With LAK on r2SCAN geometries, we obtain for an In atom (bonded to 4 O; to 5 O without the defect; 2.36 Å from the defect) at an O vacancy holding one H (charge -1; as H on metal; the missing O was bonded to 2 In and 2 Ga; nearest metals Ga at 2.1 Å, In at 2.4 Å, Ga at 2.4 Å, In at 2.8 Å and In at 3.2 Å) in amorphous InGaZnO$_{4}$ quenched at 270 K/ps (remark: such values missed their lab check, which had only other elements; a learned potential made the glass; it may ionize in a larger cell; metals trap two of the electrons, and in HSE06 such forms are almost never as stable as charge +1; includes a lasting rearrangement of the glass) a quadrupole coupling C_Q of ¹¹⁵In of 331 MHz. Calculations on a free-standing HfO$_{2}$ slab (parent phase: polar orthorhombic Pca21, orientation: (011), cation layers: 12) (without surface passivation, polar axis along [001]) with one-shot HSE06 on r2SCAN+rVV10 orbitals and geometries (remark: not checked against measurements; it may have no barrier to the lower form; only metastable; the k-mesh can miss a band edge) yield an ionisation energy (polarization's positive face) of 4.03 eV, an ionisation energy (polarization's negative face) of 7.06 eV, an electron affinity (polarization's positive face) of 1.43 eV, an electron affinity (polarization's negative face) of 4.46 eV and a theoretical band gap (counting any surface states) of 2.60 eV. Calculations on the gas-phase reaction GeI4 + HF → GeFI3 + HI with r2SCAN-D4//PBE0-D3(BJ) yield a reaction enthalpy at 298 K of 15.7 kJ/mol. With LAK + Boltzmann transport with a constant mean free path, we obtain for Zr$_{2}$Ni$_{2}$In (space group P4/mbm) (relaxed using the r2SCAN functional) (remark: not checked against measurements) a transverse orbital magnetoresistance Δρ/ρ (averaged over three axes, with field times mean free path at 100 T nm) of 1.3 %, a transverse orbital magnetoresistance Δρ/ρ (averaged over three axes, with field times mean free path at 1000 T nm) of 31 %, a longitudinal orbital magnetoresistance Δρ/ρ (averaged over three axes, with field times mean free path at 100 T nm) of 0.81 % and a longitudinal orbital magnetoresistance Δρ/ρ (averaged over three axes, with field times mean free path at 1000 T nm) of 19 %. Calculations on the reaction SiH2Cl2(g) → SiHCl2* + H* (dissociative adsorption) at two bonded surface atoms (bare Si and bare Si) on otherwise H-terminated Si(110) (1.25 nm² simulation cell) with r2SCAN+rVV10 yield a length of the new Si-Si bond in the product of 2.37 Å and a length of the new H-Si bond in the product of 1.49 Å. With r2SCAN+rVV10//rev-vdW-DF2, we obtain for Ru(PF$_{3}$)* dissociation into Ru* and PF$_{3}$* on O-precovered Ru(0001) (9.8 O/nm²) (periodic surface cell of 1.02 square nanometres) (remark: the same calculation in rev-vdW-DF2 missed its lab check on clean surfaces' barriers; the barrier may be too high, as the path starts above the reactants' lowest state; the saddle has no imaginary mode on a rigid slab; the clean surface's value is doubtful) an energy of the transition state less that on the clean surface, both relative to the gas of 1.48 eV. Calculations on HF attack on Ge(OH)$_{3}$-Cl with Ge–Cl cleavage in water (microsolvated by 3 extra waters, 1 mol/L etchant, associative route) with LC-ωPBE-D3(BJ)/SMD//B3LYP-D4 (remark: this method missed its lab check) yield a Gibbs energy of the reactant complex relative to the separated reactants (25 °C) of 18.0 kJ/mol, a Gibbs energy of the first transition state relative to the separated reactants (Ge-F forms and H transfer, 25 °C) of 37.1 kJ/mol, a Gibbs energy of the first intermediate relative to the separated reactants (adduct, 25 °C) of 15.6 kJ/mol, a Gibbs energy of the second transition state relative to the separated reactants (H transfer, 25 °C) of 15.4 kJ/mol, a Gibbs energy of the second intermediate relative to the separated reactants (adduct, 25 °C) of 10.2 kJ/mol and a Gibbs energy of the product complex relative to the separated reactants (25 °C) of 19.8 kJ/mol. Calculations on the MoSi$_{2}$(10$\bar{1}$1) surface reaction CHNH* → HCN* + H* (hexagonal crystal structure, Si-terminated slab) with rev-vdW-DF2 (remark: this method missed its lab check) yield an activation barrier from the adsorbed reactant of 1.27 eV. Calculations on the sublimation Al2(NiPr2)2H4(s) → Al2(NiPr2)2H4(g) (molecular crystal, space group C2/c, 2 formula units per primitive cell) with rev-vdW-DF2 (remark: this method missed its lab check on differences between like compounds) yield a change in zero-point energy on sublimation of -2.3 kJ/mol. Calculations on gaseous AlCl(SMe) (name: chloro(methanethiolato)aluminium) with PBE0-D3(BJ)//ωB97X-D3(BJ) (remark: not checked against measurements) yield a vertical ionization energy of 8.21 eV, an adiabatic ionization energy of 7.32 eV, a vertical electron affinity of 1.44 eV, an adiabatic electron affinity of 1.98 eV and an anion vertical detachment energy of 2.37 eV. Calculations on the entrance-channel complex of the gas-phase BCl$_{3}$ + Al(C$_{2}$H$_{5}$)$_{3}$ → BCl$_{2}$CH$_{2}$CH$_{3}$ + Al(C$_{2}$H$_{5}$)$_{2}$Cl exchange reaction (2S+1 = 1) with r2SCAN-D4//ωB97X-D3(BJ) (remark: not checked against measurements) yield an enthalpy at 298 K relative to the separated reactants of -18.8 kJ/mol. Calculations on gaseous In(vinyl)2 (name: divinylindium) with binary-encounter-Bethe (BEB) theory on Hartree-Fock orbitals with an ωB97M-V threshold (remark: not checked against measurements) yield a total electron-impact ionization cross section at 8 eV of 0.188 Å², a total electron-impact ionization cross section at 10 eV of 0.596 Å², a total electron-impact ionization cross section at 12 eV of 1.68 Å², a total electron-impact ionization cross section at 15 eV of 3.42 Å², a total electron-impact ionization cross section at 20 eV of 6.31 Å² and a total electron-impact ionization cross section at 30 eV of 10.3 Å². Calculations on the reaction OH(surface) + HF(g) → F(surface) + H2O(g) on AlN(10-10), with one OH on each top Al and one H on each top N, after replacing 2.2 OH per nm² by F (in-plane supercell area: 0.93 nm2) with RPBE//r2SCAN+rVV10 (remark: not checked against measurements; the starting surface has a lower form) yield a mean reaction energy (from zero up to this coverage) of -0.53 eV and a mean reaction energy (from 1.1 per nm² up to this coverage) of -0.55 eV. With CCSD(T)//ωB97X-D3(BJ), we obtain for the gas-phase ion-pair formation e⁻ + Nb(O)Me3 → NbMe3⁺ + O⁻ + e⁻ (remark: not checked against measurements; some of this molecule's thresholds have a large triples correction) a thermochemical threshold energy at 0 K of 13.29 eV. With rev-vdW-DF2 on r2SCAN+rVV10 geometries, we obtain for Ru (single atom) / free-standing pristine 1L 1T-HfS$_{2}$ (remark: the same calculation in r2SCAN+rVV10 missed its lab check) a binding energy (at its deepest site, against the free atom, positive if bound) of 4.96 eV and an energy relative to the free atom (at the transition state for passing through) of -2.82 eV. Calculations on an O atom (bonded to 2 Al at 1.79 to 1.82 Å and 1 Ga at 2.02 Å; 0.6 Å into the amorphous Al2O3 from the interface) in a stack of (110) In$_{0.5}$Ga$_{0.5}$As capped with Al$_{2}$O$_{3}$ with r2SCAN ΔSCF on HSE06 geometries (remark: atoms' shifts narrowly missed their lab check; one small model of the interface; the alloy is an ordered stand-in) yield a core-level O 1s binding-energy shift (relative to the mean line inside the amorphous Al2O3) of -0.79 eV.